Q: What does r²SCAN give for In₂MnRh₃ (P3̄m1, trigonal)?
A: The mean Bader basin volume (Mn) is 11.1 Å³, the mean Bader basin volume (Rh) is 17.9 Å³ and the mean Bader basin volume (In) is 14.6 Å³.

Task: estimate the r²SCAN result for Na₂O₃Ti (C2/c, monoclinic).
Answer: mean Bader basin volume (Na) 8.5 Å³, mean Bader basin volume (Ti) 7.8 Å³ and mean Bader basin volume (O) 18.2 Å³

Task: estimate the r²SCAN result for C₅HfTa₅ (C2/m, monoclinic).
Answer: mean Bader basin volume (Hf) 10.3 Å³, mean Bader basin volume (Ta) 12.9 Å³ and mean Bader basin volume (C) 11.7 Å³

Task: estimate the r2SCAN+U result for BaSrCu₃CmO₇ (Pmm2, orthorhombic).
Answer: mean Bader basin volume (Ba) 22.0 Å³, mean Bader basin volume (Sr) 16.9 Å³, mean Bader basin volume (Cu) 10.4 Å³, mean Bader basin volume (Cm) 15.4 Å³ and mean Bader basin volume (O) 12.3 Å³

Q: What does r²SCAN give for Ba₈N₈Ru₃ (C2/m, monoclinic)?
A: The mean Bader basin volume (Ba) is 27.3 Å³, the mean Bader basin volume (Ru) is 25.3 Å³ and the mean Bader basin volume (N) is 17.3 Å³.

Q: What does r²SCAN give for Sr3RuO6 (P1)?
A: The mean Bader basin volume (Sr) is 16.1 Å³, the mean Bader basin volume (Ru) is 9.3 Å³ and the mean Bader basin volume (O) is 13.7 Å³.

Q: What does r²SCAN give for Pt₂Y₅ (C2/c, monoclinic)?
A: The mean Bader basin volume (Y) is 21.4 Å³ and the mean Bader basin volume (Pt) is 42.0 Å³.

Task: estimate the r²SCAN result for CSe₃Y₄ (I4/mmm, tetragonal).
Answer: mean Bader basin volume (Y) 15.7 Å³, mean Bader basin volume (C) 24.4 Å³ and mean Bader basin volume (Se) 30.7 Å³

Task: estimate the r²SCAN result for AgCSc₂ (R3̄m, rhombohedral).
Answer: mean Bader basin volume (Sc) 11.0 Å³, mean Bader basin volume (Ag) 29.0 Å³ and mean Bader basin volume (C) 17.8 Å³

Q: What does r²SCAN give for Hf₂Sc₃Zn₃ (Immm, orthorhombic)?
A: The mean Bader basin volume (Sc) is 12.5 Å³, the mean Bader basin volume (Hf) is 23.3 Å³ and the mean Bader basin volume (Zn) is 24.0 Å³.

Q: What does r²SCAN give for Ru₅SiV₂ (Pbam, orthorhombic)?
A: The mean Bader basin volume (V) is 8.8 Å³, the mean Bader basin volume (Ru) is 15.5 Å³ and the mean Bader basin volume (Si) is 10.1 Å³.

Task: estimate the r²SCAN result for Ni₂Pt₅Ta (Pbam, orthorhombic).
Answer: mean Bader basin volume (Ta) 11.5 Å³, mean Bader basin volume (Ni) 10.5 Å³ and mean Bader basin volume (Pt) 16.6 Å³

Q: What does r²SCAN give for VPd6Au (P4/mmm)?
A: The mean Bader basin volume (V) is 9.8 Å³, the mean Bader basin volume (Pd) is 15.4 Å³ and the mean Bader basin volume (Au) is 17.5 Å³.

Q: What does r²SCAN give for SrHgZnF6 (P-31c)?
A: The mean Bader basin volume (Sr) is 17.9 Å³, the mean Bader basin volume (Hg) is 18.9 Å³, the mean Bader basin volume (Zn) is 8.5 Å³ and the mean Bader basin volume (F) is 16.0 Å³.

Task: estimate the r2SCAN+rVV10 result for chromyl fluoride (P2₁/c, monoclinic).
Answer: mean Bader basin volume (Cr) 6.4 Å³, mean Bader basin volume (O) 14.9 Å³ and mean Bader basin volume (F) 12.5 Å³

Task: estimate the r²SCAN result for Ag₂MgSn₂Sr (P3̄m1, trigonal).
Answer: mean Bader basin volume (Sr) 21.1 Å³, mean Bader basin volume (Mg) 6.8 Å³, mean Bader basin volume (Ag) 26.4 Å³ and mean Bader basin volume (Sn) 33.7 Å³

Task: estimate the r²SCAN result for B₇CrHo₃ (Cmcm, orthorhombic).
Answer: mean Bader basin volume (Ho) 14.3 Å³, mean Bader basin volume (Cr) 9.6 Å³ and mean Bader basin volume (B) 10.4 Å³

Task: estimate the r²SCAN result for NiPd5Pt6 (Immm).
Answer: mean Bader basin volume (Ni) 10.2 Å³, mean Bader basin volume (Pd) 13.9 Å³ and mean Bader basin volume (Pt) 16.4 Å³

Task: estimate the r²SCAN result for NaO₅TiV (C2/c, monoclinic).
Answer: mean Bader basin volume (Na) 8.7 Å³, mean Bader basin volume (Ti) 6.9 Å³, mean Bader basin volume (V) 7.4 Å³ and mean Bader basin volume (O) 15.2 Å³

Q: What does r²SCAN give for PtScSi (P6̄m2, hexagonal)?
A: The mean Bader basin volume (Sc) is 10.3 Å³, the mean Bader basin volume (Pt) is 24.3 Å³ and the mean Bader basin volume (Si) is 15.4 Å³.

Q: What does r²SCAN give for FeMgRh₂ (P4/mmm, tetragonal)?
A: The mean Bader basin volume (Mg) is 4.8 Å³, the mean Bader basin volume (Fe) is 11.1 Å³ and the mean Bader basin volume (Rh) is 19.8 Å³.

Q: What does r²SCAN give for CuIn₃Pt₂Y₃ (P6̄2m, hexagonal)?
A: The mean Bader basin volume (Y) is 15.3 Å³, the mean Bader basin volume (Pt) is 28.8 Å³, the mean Bader basin volume (Cu) is 17.9 Å³ and the mean Bader basin volume (In) is 23.4 Å³.

Task: estimate the r2SCAN+rVV10 result for AsBrCdHg (Pmma, orthorhombic).
Answer: mean Bader basin volume (Hg) 30.3 Å³, mean Bader basin volume (Cd) 23.0 Å³, mean Bader basin volume (As) 30.1 Å³ and mean Bader basin volume (Br) 37.9 Å³

Q: What does r2SCAN+rVV10 give for Cl₃Cs₂IPb (I4mm, tetragonal)?
A: The mean Bader basin volume (Cs) is 41.3 Å³, the mean Bader basin volume (Pb) is 23.1 Å³, the mean Bader basin volume (I) is 59.2 Å³ and the mean Bader basin volume (Cl) is 36.1 Å³.

Task: estimate the r²SCAN result for Ga₂MgRu₄Sc (P4/mmm, tetragonal).
Answer: mean Bader basin volume (Sc) 9.3 Å³, mean Bader basin volume (Mg) 4.8 Å³, mean Bader basin volume (Ru) 19.1 Å³ and mean Bader basin volume (Ga) 12.7 Å³

Q: What does r2SCAN+rVV10 give for LaCmPo6 (Amm2)?
A: The mean Bader basin volume (La) is 23.5 Å³, the mean Bader basin volume (Cm) is 22.6 Å³ and the mean Bader basin volume (Po) is 38.5 Å³.

Q: What does r²SCAN give for AcAmN2 (R-3m)?
A: The mean Bader basin volume (Ac) is 22.6 Å³, the mean Bader basin volume (Am) is 18.7 Å³ and the mean Bader basin volume (N) is 15.5 Å³.

Q: What does r²SCAN give for HfNb₂Ta₄ (Ama2, orthorhombic)?
A: The mean Bader basin volume (Hf) is 15.8 Å³, the mean Bader basin volume (Ta) is 20.4 Å³ and the mean Bader basin volume (Nb) is 17.4 Å³.

Task: estimate the r2SCAN+rVV10 result for P₄Ra₃ (Fdd2, orthorhombic).
Answer: mean Bader basin volume (Ra) 32.7 Å³ and mean Bader basin volume (P) 31.8 Å³

Q: What does r²SCAN give for CaIn₅La₂Sc₂ (P4/mbm, tetragonal)?
A: The mean Bader basin volume (Ca) is 15.2 Å³, the mean Bader basin volume (La) is 27.9 Å³, the mean Bader basin volume (Sc) is 14.1 Å³ and the mean Bader basin volume (In) is 34.3 Å³.

Q: What does r2SCAN+rVV10 give for ZrTe3 (P21/m)?
A: The mean Bader basin volume (Zr) is 14.9 Å³ and the mean Bader basin volume (Te) is 34.4 Å³.

Q: What does r²SCAN give for Au₆CuMg (P4/mmm, tetragonal)?
A: The mean Bader basin volume (Mg) is 5.5 Å³, the mean Bader basin volume (Cu) is 11.7 Å³ and the mean Bader basin volume (Au) is 19.4 Å³.